Calculated properties

trigonal tantalum heminitride (Ta$_2$N) (P-31m), rhodium atom occupying a tantalum lattice site, chemical-potential range limited by precipitation of the pure elements or by vacancies forming spontaneously, without other compounds as competing phases | RPBE on r²SCAN geometries (remark: not checked against measurements) | solution energy of Rh under Ta-rich conditions, relative to bulk Rh 1.96 eV | solution energy of Rh under N-rich conditions, relative to bulk Rh 0.78 eV
a-GaZnO (Ga:Zn = 1:1), O atom (bonded to 2 Ga and 2 Zn; 2.48 Å from the defect) at an O vacancy (charge 0; the missing O was bonded to 2 Ga and 1 Zn; nearest metals Ga at 1.2 Å, Ga at 1.7 Å, Zn at 2.7 Å, Ga at 3.1 Å and Zn at 3.3 Å) | HSE06 on r²SCAN geometries (remark: such values missed their lab check; a learned potential made the glass) | ¹⁷O quadrupole coupling constant (C_Q) -3.23 MHz
cubic cobalt monosilicide (CoSi) (P2$_1$3), chlorine at an interstitial site, HCl and H$_2$ partial pressures of 1 bar each, compound formation neglected | DFT (r2SCAN) (remark: not checked against measurements; the small cell strains the interstitial, raising its energy) | base-10 logarithm of the solid solubility of chlorine at 100 °C in atoms per matrix atom -138.9 | base-10 logarithm of the solid solubility of chlorine at 400 °C in atoms per matrix atom -79.4 | base-10 logarithm of the solid solubility of chlorine at 800 °C in atoms per matrix atom -51.8
amorphous In$_2$O$_3$, O atom (of a hydroxyl; neighbours In at 2.14 Å (which has 5 O), In at 2.28 Å (5 O), In at 2.34 Å (6 O); H at 1.027 Å; 1.03 Å from the defect) at interstitial H (charge +1; as a hydroxyl; nearest metals In at 2.6 Å, In at 2.7 Å, In at 2.7 Å, In at 2.9 Å and In at 2.9 Å) | LAK on r²SCAN geometries (remark: such values missed their lab check; a learned potential made the glass) | ¹⁷O quadrupole coupling constant (C_Q) -3.64 MHz | η (EFG) 0.50
zinc blende boron nitride, complex formed by a magnesium atom occupying a boron lattice site and hydrogen at an interstitial site, charge -2, atom: Mg with 1 H at 1.58 Å, 4 N at 1.81 to 1.85 Å and 1 B at 2.26 Å, part of the defect | DFT (r2SCAN) | Mg Bader charge q (ground state) 1.54 e
clean (100) surface of Cu, reaction WCl5 → WCl4* + Cl* (dissociative adsorption), A = 1.01 nm² per surface cell | RPBE//r²SCAN+rVV10 (remark: r2SCAN+rVV10 missed its lab check on barriers) | barrier height referenced to the adsorbed state 0.22 eV | E$_{TS}$ − E(separated reactants) -0.46 eV | reverse activation energy 0.14 eV
solid C6H18AsCl2NSi2 (SMILES C[Si](C)(C)N([As](Cl)Cl)[Si](C)(C)C), molecular crystal, space group P-1, 2 formula units per primitive cell | r²SCAN-D4//rev-vdW-DF2 (remark: the same calculation in rev-vdW-DF2 missed its lab check on differences between like compounds) | static-lattice sublimation energy 84.8 kJ/mol | subl. enthalpy (298 K) 81.2 kJ/mol | ΔE$_{disp}$ (D4 part of the static sublimation energy) 55.9 kJ/mol
a-InZnO (In:Zn = 1:2), O atom (bonded to 2 In and 2 Zn; 2.95 Å from the defect) at an O vacancy with two H 4.3 Å away (charge 0; as two H on metals; the missing O was bonded to 4 In; the metals nearest to the vacant site are In at 2.2 Å, In at 2.7 Å, In at 2.7 Å, In at 2.9 Å and Zn at 3.0 Å) | LAK on r²SCAN geometries (remark: such values missed their lab check; a learned potential made the glass; includes a lasting rearrangement of the glass; the sign means little, as η is near 1) | ¹⁷O quadrupole coupling constant (C_Q) -2.34 MHz